First-principles data

BEEF-vdW gives a (100)-oriented surface of orthorhombic Ta3W2Mo3 intermetallic (Immm) (t_film = 8.0 Å) (remark: doubtful: it includes the strain energy of another functional's geometry) a surface formation energy of 3.58 J/m^2.

SevenNet-l3i5 (machine-learned potential) gives a (10-10)-oriented surface of hexagonal Sc3RuAl3Sn2 intermetallic (P-62m) (t_film = 12.0 Å) a surface formation energy of 0.94 J/m^2.

HISS+SOC predicts that a (11-20)-oriented surface of trigonal ULa2O6 (uranium lanthanum oxide) (P-3m1) (t_film = 3.9 Å) (remark: doubtful: it includes the strain energy of another functional's geometry) has a surface formation energy of 0.68 J/m^2.

vdW-DF-cx gives the (110) surface of Sc2RuSn (P4/mmm) (6.8 Å film) (remark: doubtful: it includes the strain energy of another functional's geometry) a surface formation energy of 1.62 J/m^2.

DFT-LDA predicts that a (11-20)-oriented surface of hexagonal C2 Se1 Te1 Zr4 (P-6m2) (t_film = 3.5 Å) (remark: doubtful: it includes the strain energy of another functional's geometry) has a surface formation energy of 1.64 J/m^2.

HSE06 hybrid DFT gives a (11-20)-oriented surface of hexagonal Ba2 Si1 Sn1 Zn2 (P-6m2) (t_film = 4.5 Å) (remark: doubtful: it includes the strain energy of another functional's geometry) a surface formation energy of 0.63 J/m^2.

BEEF-vdW predicts that the (11-20) surface of V4InC2As (P-6m2) (7.6 Å film) (remark: doubtful: it includes the strain energy of another functional's geometry) has a surface formation energy of 2.22 J/m^2.

HSE06 hybrid DFT gives a (110)-oriented surface of monoclinic TiTa2Se4 (titanium tantalum selenide) (C2/m) (t_film = 13.1 Å) (remark: doubtful: it includes the strain energy of another functional's geometry) a surface formation energy of 0.80 J/m^2.

r²SCAN+SOC gives a (001)-oriented surface of triclinic Pt2Au2Cu3 intermetallic (P-1) (t_film = 12.3 Å) (remark: doubtful: it includes the strain energy of another functional's geometry) a surface formation energy of 1.62 J/m^2.

GGA-PBEsol gives a (11-20)-oriented surface of hexagonal BaPtZn intermetallic (P-6m2) (t_film = 13.2 Å) a surface formation energy of 0.79 J/m^2.

DFT-LDA predicts that a (100)-oriented surface of tetragonal Mg5Au3 intermetallic (I4/mcm) (t_film = 10.6 Å) (remark: doubtful: it includes the strain energy of another functional's geometry) has a surface formation energy of 1.23 J/m^2.

GGA-PBEsol gives a (010)-oriented surface of orthorhombic copper sesquioxide (Fdd2) (t_film = 11.9 Å) a surface formation energy of 1.23 J/m^2.

GGA-PBEsol predicts that the (10-10) surface of CaPtAl (P-62m) (11.8 Å film) has a surface formation energy of 1.12 J/m^2.

HSE06 hybrid DFT gives the (110) surface of Ca2PtAu (P4/mmm) (9.9 Å film) (remark: doubtful: it includes the strain energy of another functional's geometry) a surface formation energy of 0.69 J/m^2.

r²SCAN+rVV10 predicts that the (010) surface of La2PtSn2 (C2/m) (7.0 Å film) (remark: doubtful: it includes the strain energy of another functional's geometry) has a surface formation energy of 1.34 J/m^2.

GGA-PBEsol gives a (10-10)-oriented surface of trigonal LiRhS2 (lithium rhodium sulfide) (P-3m1) (t_film = 6.2 Å) a surface formation energy of 0.95 J/m^2.

GGA-PBEsol predicts that a (11-20)-oriented surface of trigonal LiMnIrO6 (lithium manganese iridium oxide) (P312) (t_film = 10.0 Å) (remark: doubtful) has a surface formation energy of 0.47 J/m^2.

PET-OMat-S (machine-learned potential) predicts that the (100) surface of BaAuZnGa2 (I-4m2) (4.6 Å film) has a surface formation energy of 0.57 J/m^2.

r²SCAN+rVV10 gives a (001)-oriented surface of monoclinic Cl2 I4 Rb2 Zr1 (C2/m) (t_film = 12.8 Å) a surface formation energy of 0.14 J/m^2.

r²SCAN+D3(BJ) predicts that a (110)-oriented surface of Heusler ScAu2Al (t_film = 6.9 Å) has a surface formation energy of 1.49 J/m^2.

GGA-PBEsol predicts that a (100)-oriented surface of tetragonal ZrPd2Au intermetallic (I4/mmm) (t_film = 4.0 Å) has a surface formation energy of 2.05 J/m^2.

GGA-PBEsol predicts that a (10-10)-oriented surface of hexagonal Zr2RuGa3 intermetallic (P63/mmc) (t_film = 13.5 Å) has a surface formation energy of 1.66 J/m^2.

MACE-MPA-0 (machine-learned potential) predicts that a (110)-oriented surface of tetragonal Ag3Cu7 intermetallic (P4mm) (t_film = 5.8 Å) has a surface formation energy of 1.08 J/m^2.

r2SCAN meta-GGA gives a (001)-oriented surface of tetragonal Ag4Cu3 intermetallic (I4/mmm) (t_film = 12.6 Å) a surface formation energy of 1.01 J/m^2.

rev-vdW-DF2 gives the (100) surface of Pb4CdS5 (Immm) (6.1 Å film) (remark: doubtful: it includes the strain energy of another functional's geometry) a surface formation energy of 0.72 J/m^2.

MACE-MPA-0 (machine-learned potential) predicts that the (010) surface of HfPdSi (P21/m) (7.8 Å film) has a surface formation energy of 2.07 J/m^2.

HSE06 hybrid DFT predicts that a (001)-oriented surface of monoclinic F1 Fe1 O3 Te1 (P21/c) (t_film = 18.5 Å) (remark: not the ground state) has a surface formation energy of 1.29 J/m^2.

DFT-LDA predicts that a (11-20)-oriented surface of hexagonal LaIrZn intermetallic (P-6m2) (t_film = 6.5 Å) (remark: doubtful: it includes the strain energy of another functional's geometry) has a surface formation energy of 1.40 J/m^2.

PET-OMat-S (machine-learned potential) predicts that a (110)-oriented surface of orthorhombic Nb3MoRu intermetallic (Cmcm) (t_film = 8.7 Å) has a surface formation energy of 2.57 J/m^2.

r2SCAN meta-GGA gives a (100)-oriented surface of tetragonal BaIrGe (barium iridium germanide) (P4/nmm) (t_film = 8.4 Å) a surface formation energy of 0.78 J/m^2.

DFT-LDA predicts that the (001) surface of CoGa2Al6 (Immm) (12.5 Å film) (remark: doubtful: it includes the strain energy of another functional's geometry) has a surface formation energy of 1.07 J/m^2.

r2SCAN meta-GGA gives a (010)-oriented surface of monoclinic LiAuP2 (lithium gold phosphide) (C2/m) (t_film = 8.0 Å) a surface formation energy of 0.79 J/m^2.